DFT results

When a (0001)-oriented slab of FeCo2 (about 12 Å thick ({111} on the underlying cubic axes)) is calculated with GGA-PBEsol, the electronic density of states near the Fermi level (within about 0.2 eV) is 1.271 states/eV per atom, the spin polarization near EF is -71.39 % and the largest local magnetic moment (spin contribution) is 2.538 Bohr magnetons.

We ran r²SCAN on a (110) slab of MoGeSi (C2/m) (6.0 Å film) and found that its electronic density of states near the Fermi level (within about 0.2 eV) is 0.609 states/eV per atom.

When a (111)-oriented slab of CoSi2 (cobalt disilicide) (about 9 Å thick) is calculated with r²SCAN, the electronic density of states near the Fermi level (within about 0.2 eV) is 0.660 states/eV per atom.

When a (100) slab of TiCoSi (Pnma) (9.1 Å film) is calculated with DFT-LDA, the electronic density of states near the Fermi level (within about 0.2 eV) is 0.819 states/eV per atom.

When a (110) slab of TiNiCuZn (P4mm) (4.3 Å film) is calculated with r2SCAN+rVV10, the electronic density of states near the Fermi level (within about 0.2 eV) is 0.902 states/eV per atom.

We ran GGA-PBE on a (010) slab of ordered W0.75Mo0.25 (Immm) (4.5 Å film) and found that its electronic density of states near the Fermi level (within about 0.2 eV) is 0.909 states/eV per atom.

When a (001) slab of Cu2Sb-type manganese aluminum germanide (17.5 Å film) is calculated with GGA-PBE, the electronic density of states near the Fermi level (within about 0.2 eV) is 0.463 states/eV per atom, the spin polarization near EF is 0.38 % and the largest local magnetic moment (spin contribution) is 2.101 Bohr magnetons.

We ran GGA-PBEsol on the (100) surface of GaAl (C2/m) (4.7 Å film) (remark: doubtful) and found that its electronic density of states near the Fermi level (within about 0.2 eV) is 0.492 states/eV per atom.

When a (111) slab of bcc iron (Im-3m) (10.6 Å film) is calculated with GGA-PBEsol, the electronic density of states near the Fermi level (within about 0.2 eV) is 1.192 states/eV per atom, the spin polarization near EF is 11.92 % and the largest local magnetic moment (spin contribution) is 2.753 Bohr magnetons.

We ran vdW-DF-C09 on the (001) surface of rock-salt TiC (Fm-3m) (8.6 Å film) and found that its electronic density of states near the Fermi level (within about 0.2 eV) is 0.162 states/eV per atom.

When a (10-11) slab of Sn4As3 (R-3m) (3.6 Å film) is calculated with GGA-PBE (remark: doubtful), the electronic density of states near the Fermi level (within about 0.2 eV) is 0.359 states/eV per atom.

When a (11-20)-oriented slab of BeZrB (about 8 Å thick (on the ordered crystal's own axes), with Ti for the outermost Be) is calculated with GGA-PBEsol, the electronic density of states near the Fermi level (within about 0.2 eV) is 0.722 states/eV per atom.

When ordered Sn0.5Ge0.5 (P-3m1) is calculated with GGA-PBE, the electronic density of states near the Fermi level (within about 0.2 eV) is 0.239 states/eV per atom.

We ran r²SCAN on a (010) slab of CrTiZrN3 (Imm2) (8.8 Å film) and found that its electronic density of states near the Fermi level (within about 0.2 eV) is 0.279 states/eV per atom, its spin polarization near EF is -54.75 % and its largest local magnetic moment (spin contribution) is 3.211 Bohr magnetons.

We ran GGA-PBE on a 2D form of CdI2-type iron(II) bromide (1 layer) and found that its electronic density of states near the Fermi level (within about 0.2 eV) is 0.864 states/eV per atom, its spin polarization near EF is -100 % and its largest local magnetic moment (spin contribution) is 3.384 Bohr magnetons.

We ran GGA-PBEsol on the (010) surface of GeCSi6 (Cm) (7.4 Å film) and found that its electronic density of states near the Fermi level (within about 0.2 eV) is 0.200 states/eV per atom.